Simulation summary

We ran PBEsol on the band of the Si-O stretch of O bonded to Hf and Si (mixed with the bend of OH bonded to Hf and Si; one mode per cell) at the reacting site after the step O-HfCl3* + N2H4 → O-HfCl2(NHNH2)* + HCl (earlier: HfCl4 binds at O-H and loses Cl as HCl) on α-cristobalite SiO2(101) with a single-silanol density of 4.9 nm⁻² (slab model with a cell area of 1.6 nm²) (remark: the product may have lower forms) and found that its average length of the stretching bonds is 1.617 angstrom.